First-principles data

- Li₂Ni₂Tc₂O₇ (space group No. 12): r2SCAN+U density 5.68 g cm⁻³, ΔE vs. competing phases 63 meV per atom
- MnMoSCl₃ (space group No. 15): r2SCAN+U density 3.52 g cm⁻³
- Li5Cu2C12 (space group P-6m2): DFT-PBE density 2.44 g cm⁻³, ΔE vs. competing phases 45 meV per atom, crystal binding energy relative to isolated atoms 5.73 eV per atom, total DOS at the Fermi energy 0.22 per eV per atom
- Li₃Ti₄O₉ (space group No. 8): DFT (r2SCAN) density 3.72 g cm⁻³, ΔE vs. competing phases 40 meV per atom, crystal binding energy relative to isolated atoms 6.07 eV per atom, total DOS at the Fermi energy 0.22 per eV per atom
- PbAl₂Te₄ (space group No. 97): r2SCAN+rVV10 density 5.72 g cm⁻³, ΔE vs. competing phases 33 meV per atom, crystal binding energy relative to isolated atoms 3.44 eV per atom
- Li₄IrN₂ (space group No. 71): DFT (r2SCAN) density 4.61 g cm⁻³, crystal binding energy relative to isolated atoms 3.65 eV per atom, total DOS at the Fermi energy 0.35 per eV per atom
- strontium hexahydroxocuprate(II) (space group No. 14): r2SCAN+rVV10 density 4.06 g cm⁻³, ΔE vs. competing phases 42 meV per atom, crystal binding energy relative to isolated atoms 4.26 eV per atom
- Rb3Mn2Br7 (space group P63): DFT (r2SCAN) density 3.49 g cm⁻³, ΔE vs. competing phases 5 meV per atom, crystal binding energy relative to isolated atoms 3.14 eV per atom
- KGaGe₂S₆ (space group No. 1): r2SCAN+rVV10 density 3.15 g cm⁻³, ΔE vs. competing phases -18 meV per atom, crystal binding energy relative to isolated atoms 3.83 eV per atom
- SrMnO₂ (space group No. 166): r2SCAN+U density 5.25 g cm⁻³, ΔE vs. competing phases 103 meV per atom
- Mn₃NiZnB₄ (space group No. 44): DFT (r2SCAN) density 6.77 g cm⁻³, ΔE vs. competing phases 88 meV per atom, crystal binding energy relative to isolated atoms 4.81 eV per atom, total DOS at the Fermi energy 0.37 per eV per atom
- TiOSe (space group No. 198): r2SCAN+rVV10 density 5.59 g cm⁻³, ΔE vs. competing phases 153 meV per atom, crystal binding energy relative to isolated atoms 5.68 eV per atom
- RbCuS (space group No. 84): DFT (r2SCAN) density 3.95 g cm⁻³, ΔE vs. competing phases 124 meV per atom, crystal binding energy relative to isolated atoms 3.29 eV per atom, total DOS at the Fermi energy 0.25 per eV per atom
- Fe₂V₂O₅F₃ (space group No. 38): r2SCAN+U density 4.56 g cm⁻³, ΔE vs. competing phases 56 meV per atom
- copper iron sulfide (space group No. 111): DFT (r2SCAN) density 4.00 g cm⁻³, ΔE vs. competing phases 34 meV per atom, crystal binding energy relative to isolated atoms 4.12 eV per atom; vs experiment: CuFeS2 (chalcopyrite, I-42d): density 4.2 g/cm³ (approximate)
- Ra₂BiPaO₆ (space group No. 148): DFT (r2SCAN) density 9.09 g cm⁻³, ΔE vs. competing phases -10 meV per atom, crystal binding energy relative to isolated atoms 5.78 eV per atom